Calculated properties

Calculations on Ba5Zr2O9 (P2/c) (temperature: 300) with GGA-PBEsol yield a largest principal value of the PBEsol BTE lattice thermal conductivity tensor at 300 K of 1.68 W/m-K, an average lattice thermal conductivity of the isotopically pure crystal at 300 K (BTE, PBEsol) of 1.36 W/m-K, a 4ph share of the total scattering rate of heat-carrying phonons in a PBEsol phonon BTE calculation at 300 K of 10 % and a mean free path at which the normalised cumulative κph reaches 0.5 at 300 K in PBEsol BTE calculations of 9.2 nm. Calculations on Th2O3Se (P4/nmm) (temperature: 300) with GGA-PBEsol yield a largest principal value of the PBEsol BTE lattice thermal conductivity tensor at 300 K of 10.43 W/m-K, a κL along the lowest-κL direction (PBEsol, 300 K) of 4.47 W/m-K, an anisotropy factor of κ_lat at T = 300 K (maximum/minimum, PBEsol functional) of 2.3, an average lattice thermal conductivity of the isotopically pure crystal at 300 K (BTE, PBEsol) of 8.55 W/m-K, a phonon ⟨Γ/ω⟩ at 300 K (PBEsol, BTE) of 1.6 % and a fraction of lattice thermal conductivity due to wave-like tunneling at 300 K from the Boltzmann transport equation with PBEsol of 3 %. With GGA-PBEsol, we obtain for ScGaO3 (R3c) (temperature: 300) a largest principal value of the PBEsol BTE lattice thermal conductivity tensor at 300 K of 9.41 W/m-K, a smallest eigenvalue of κ_lat (PBEsol, phonon BTE, T = 300 K) of 9.19 W/m-K, a ratio of highest to lowest directional lattice thermal conductivity at 300 K from the Boltzmann transport equation with PBEsol of 1.02, an average lattice thermal conductivity of the isotopically pure crystal at 300 K (BTE, PBEsol) of 9.29 W/m-K, a mean phonon linewidth-to-frequency ratio at 300 K in PBEsol of 2.3 % and a fraction of lattice thermal conductivity due to wave-like tunneling at 300 K from the Boltzmann transport equation with PBEsol of 6 %. Calculations on rutile-type ZrO2 (P42/mnm) (temperature: 300) with GGA-PBEsol yield a largest principal value of the PBEsol BTE lattice thermal conductivity tensor at 300 K of 21.58 W/m-K, a κL along the lowest-κL direction (PBEsol, 300 K) of 14.70 W/m-K, a ratio of highest to lowest directional lattice thermal conductivity at 300 K from the Boltzmann transport equation with PBEsol of 1.47, an average lattice thermal conductivity of the isotopically pure crystal at 300 K (BTE, PBEsol) of 17.21 W/m-K, a phonon ⟨Γ/ω⟩ at 300 K (PBEsol, BTE) of 2.2 % and a mean free path at which the normalised cumulative κph reaches 0.5 at 300 K in PBEsol BTE calculations of 29.3 nm.